First-principles data

formula & space group & system & functional & remark & result & experimental value \\
\hline
InZn₁₂ & C2/m & neutral Zn vacancy (V(Zn)) (site 3 of 3), 26-atom cell & DFT-PBEsol & - & density of states within about 0.4 eV of the Fermi level 0.335 states/eV per atom & - \\
Ga₂ZnCu₉ & P4/mmm & neutral Zn-on-Cu antisite defect (Zn(Cu)) (site 1 of 4), 48-atom cell, from the pure elements & PET-OMAD-S (machine-learned potential) & - & formation energy -0.11 eV & - \\
CuMg₅O₆ & C2/m & Au substituting for Cu (Au(Cu)), 1 in 4 & DFT-HSE06 & doubtful: a missing or small moment may come from starting with too little spin, or none & net spin moment of the cell 2 μB & - \\
Hf₃Te₂ & I4/mmm & S substituting for Te (S(Te)), 10% S & r2SCAN+D3(BJ) & - & lattice constant a 3.655 Å; lattice constant c 18.16 Å; mean distance from the doped site to its 5 nearest neighbours 2.633 Å; change in volume per atom -1.713 % & - \\
strontium monoxide & P6₃/mmc & (101̄1) facet, 11.9 Å film & DFT-HSE06 & - & mean distance to the nearest neighbour 2.385 Å; distance between the film's outermost nuclei 10.61 Å; shortest distance between two atoms 2.278 Å & - \\
Y3Sc2In3N8 & Cm & Zr substituting for Sc (site 2 of 2), 1 in 4 & DFT-PBEsol & - & substitution energy 0.03 eV & - \\
Zr₃SiN & Cmcm & (1 0 0) facet, 3.4 Å film & HSEsol & - & work function 3.21 eV & - \\
IrSrSi & P2₁3 & - & DFT-PBEsol & - & formation energy -0.68 eV/atom & - \\
Mn₂ZrB₂ & I4/mmm & - & HISS & - & calculated band gap 0.00 eV & - \\
Pb2CdSe2Te & P-3m1 & - & DFT-HSE06 & - & formation energy -0.53 eV/atom & - \\
Mg2Tl & P-62m & (10-10) surface, 21.1 Å film & DFT-PBEsol & - & density of states within about 0.2 eV of the Fermi level 0.381 states/eV per atom & - \\
cubic barium zirconium oxide & Pm3̄m & Rh substituting for Zr (Rh(Zr)), 1 in 7 & DFT (LDA) & - & net spin moment of the cell 1 μB; largest spin moment on one atom 0.561 μB & - \\
SnMnY₂O₆ & R3 & - & DFT-HSE06 & - & calculated widest gap near the Fermi level 3.139 eV; calculated gap between filled and empty levels 3.139 eV; largest spin moment on one atom 4.561 μB & - \\
chalcopyrite cadmium germanium diphosphide & I4̄2d & Bi substituting for P (Bi(P)), 1 in 16 & DFT-r2SCAN & - & calculated widest gap near the Fermi level 0.947 eV; calculated gap between filled and empty levels 0.947 eV & undoped CdGeP2 (chalcopyrite, I-42d): band gap = 1.8 eV (298 K) \\
AlAu₆Pd₂ & C2/m & - & DFT-PBEsol & - & calculated band gap 0.00 eV & - \\
ScIrGa & P-62m & (10-10) surface, 12.1 Å film & r2SCAN+SOC & - & density of states within about 0.2 eV of the Fermi level 0.656 states/eV per atom & - \\